First-principles data

crystal, symmetry, case, method, remark, defect formation energy [eV]
YIn₂GaO₆, R3, "Gaᵢ×, vs. pure elements, 40 atoms/cell", DFT-r2SCAN, doubtful: it includes the strain energy of another functional's geometry, 3.5
ordered MoS₁.₅Se₀.₅, P3̄m1, "Va_S× (site 1 of 3), vs. pure elements, 36 atoms/cell", r2SCAN+D3(BJ), -, 3.4
Ti₃Ag, P6₃/mmc, "Nᵢ×, Ag-rich limit, 24-atom supercell", DFT (LDA), doubtful: it includes the strain energy of another functional's geometry, -5.2
Zr₂TiPtSi₄, Pm, "Va_Zr× (14-fold site), vs. pure elements, 32 atoms/cell", PET-OMat-S (machine-learned potential), -, 3.2
LiSr₂Ge₃, Pnnm, "Li_Ge× (4-fold site), vs. pure elements, 48 atoms/cell", MACE-MPA-0 (machine-learned potential), -, 1.0
In₄N₃P, P4̄3m, "Pᵢ×, vs. pure elements, 32 atoms/cell", vdW-DF-cx, doubtful: it includes the strain energy of another functional's geometry, 1.6
ordered Ge₀.₅Si₀.₅O₂, C2, "Va_O× (site 3 of 5), vs. pure elements, 36 atoms/cell", DFT-r2SCAN, -, 4.1
HgCdSeTe, R3m, "Hg_Se×, vs. pure elements, 28 atoms/cell", DFT-PBE, -, 2.5
ordered Mo₀.₂₅W₀.₇₅S₂, Imm2, "Va_S× (site 3 of 4), vs. pure elements, 24 atoms/cell", PET-OMat-S+D3(BJ) (machine-learned potential), -, 3.5
ordered Ge₁.₅Si₁.₅N₄, P6̄, "Si_Ge×, vs. pure elements, 28 atoms/cell", AM05, doubtful: it includes the strain energy of another functional's geometry, -2.3
LaCoSi, P4/nmm, "Si_Co×, vs. pure elements, 24 atoms/cell", MACE-MPA-0 (machine-learned potential), -, 0.9
ordered GaP₀.₂₅As₀.₇₅, Amm2, "Va_As× (site 1 of 2), -1.5% biaxial (001) strain, 48-atom supercell, elemental reference states", DFT-PBEsol, doubtful, 2.9
IrAgSi₂, Pmn2₁, "Va_Ir×, vs. pure elements, 32 atoms/cell", MACE-MPA-0 (machine-learned potential), -, 2.1
ordered InP₀.₅As₀.₅, Pm, "Va_As× (site 2 of 3), vs. pure elements, 24 atoms/cell", DFT-PBE, doubtful: it includes the strain energy of another functional's geometry, 1.8
YAlO3, Imma, "neutral Y vacancy, 40-atom cell, from the pure elements", DFT-r2SCAN, -, 13.6
WN, P6₃mc, "Va_W×, N-rich limit, 36-atom supercell", PET-OMat-S (machine-learned potential), -, 1.9
Li3Bi, P63/mmc, "neutral Li vacancy (11-fold site), 24-atom cell, Li-rich", PBE+D3, -, 1.5
InGa₂Bi₃, P3m1, "Bi_Ga× (site 2 of 2), vs. pure elements, 24 atoms/cell", DFT-PBE, -, 0.7
B1 PbTe, -, "Te_Pb×, Te-rich limit, 32-atom supercell", DFT-PBE, doubtful: it includes the strain energy of another functional's geometry, 0.9
Fe₂AlB₂ MAB phase, -, "Fe_Al×, vs. pure elements, 25 atoms/cell", DFT-PBE, -, 0.7
MgCuAl2, Cmcm, "neutral Al vacancy, 32-atom cell, from the pure elements", DFT (LDA), doubtful: it includes the strain energy of another functional's geometry, 1.8
NiSe₂, Pa3̄, "Ni_Se×, Ni-rich limit, 24-atom supercell", PET-OMat-S (machine-learned potential), -, 0.9
ordered Si₀.₅Ge₀.₅, Cmc2₁, "Ge_Si×, Ge-rich chemical potentials, 32 atoms per supercell, biaxial ε∥ = +2.4% in (101̄0)", DFT-PBE, doubtful: it includes the strain energy of another functional's geometry, 0.1
Ga₅P₃AsSb, Cm, "Va_Ga× (site 5 of 5), vs. pure elements, 30 atoms/cell", DFT-r2SCAN, doubtful, 2.1